Computed values

## P substituting for Si at the coherent interface of C54 TiSi2(001) with O-terminated α-quartz SiO2(0001), most stable site, one solute atom per 0.59 nm², matched at 1:1 surface cells, rotated by 0.1°, SiO2 strained by -2.9% and -3.4%, with a the shortest axis and c the longest
r2SCAN meta-GGA results
remark: an idealized interface, with no sites tried inside the SiO2
distance from the P solute to the nearest Ti atom: 2.33 Å
distance from the P solute to the nearest Si atom: 2.48 Å
distance from the P solute to the nearest O atom: 3.14 Å
Bader charge of solute P: -1.24 e
P solute Voronoi volume: 14.3 Å³

## P substituting for Si at the coincidence interface of C54 TiSi2(001) with Ru(0001), most stable site, one solute atom per 0.79 nm², matched at 1:3 surface cells, rotated by 29.9°, Ru strained by 2% and 1.4%, with a the shortest axis and c the longest
r2SCAN meta-GGA results
remark: an idealized interface, with no sites tried inside the Ru
distance from the P solute to the nearest Ti atom: 2.47 Å
distance from the P solute to the nearest Si atom: 2.49 Å
Bader charge of solute P: -1.18 e
P solute Voronoi volume: 14.1 Å³